DFT results

HSE12s run on intermetallic MoNiAu₂ [No. 99] (remark: doubtful: the cell's symmetry or starting geometry may have kept it from a lower structure) finished: density of states within about 0.4 eV of the Fermi energy = 0.522 states/eV per atom
rVV10 run on TiBr₂I [No. 38] (remark: doubtful: the average over energy may be far from the value at the Fermi level itself, and can even change the other way) finished: density of states within about 0.4 eV of the Fermi energy = 0.878 states/eV per atom
r2SCAN run on Mg2Ti3AlS8 [R-3m], neutral Ti vacancy, 28-atom cell finished: density of states within about 0.4 eV of the Fermi energy = 0.274 states/eV per atom, spin polarisation of the electronic states near the Fermi level = 62.37 %, total spin moment per cell = 1.998 μB, largest local spin magnetic moment μ_spin = 0.602 μB
optB88-vdW run on SnPt2STe3Se2 [Cm] finished: density of states within about 0.4 eV of the Fermi energy = 0.245 states/eV per atom
AM05 run on intermetallic ZrPdIn₂ [No. 123] finished: density of states within about 0.4 eV of the Fermi energy = 0.467 states/eV per atom
r2SCAN run on intermetallic Mg₂Ir₃Zn₃ [No. 38] finished: density of states within about 0.4 eV of the Fermi energy = 0.498 states/eV per atom
HSE06 run on intermetallic LaPt₆Ga₄ [No. 187], neutral lanthanum-on-gallium antisite (9-fold site), supercell of 33 atoms finished: density of states within about 0.4 eV of the Fermi energy = 0.297 states/eV per atom
LDA run on CaPd4Ga6 [P-6m2] finished: density of states within about 0.4 eV of the Fermi energy = 0.346 states/eV per atom
AM05 run on iridium nickel germanide IrNi₂Ge [No. 123] finished: density of states within about 0.4 eV of the Fermi energy = 0.913 states/eV per atom
BLYP run on zirconium titanium nitride ZrTi₄N₂ [No. 166] finished: density of states within about 0.4 eV of the Fermi energy = 0.942 states/eV per atom
r2SCAN run on intermetallic V₆MnIn [No. 200], copper-on-manganese substitution, 1 of 4 replaced finished: density of states within about 0.4 eV of the Fermi energy = 1.013 states/eV per atom
HSE06 run on Zr₃Ti₃Ge₂Si [No. 157] finished: density of states within about 0.4 eV of the Fermi energy = 0.469 states/eV per atom
r2SCAN run on Ta3W3Mo [Cm], neutral Mo vacancy, 28-atom cell finished: density of states within about 0.4 eV of the Fermi energy = 0.717 states/eV per atom
r2SCAN run on lanthanum osmium germanide LaOsGe₃ [No. 107] finished: density of states within about 0.4 eV of the Fermi energy = 0.356 states/eV per atom
r²SCAN+rVV10 run on strontium calcium iridium silicide SrCaIr₂Si₂ [No. 99], nickel-on-iridium substitution, 1 of 8 replaced finished: density of states within about 0.4 eV of the Fermi energy = 0.457 states/eV per atom
r2SCAN run on ordered W₀.₅Mo₀.₅Ni [No. 123], niobium-on-tungsten substitution, 1 of 8 replaced finished: density of states within about 0.4 eV of the Fermi energy = 0.894 states/eV per atom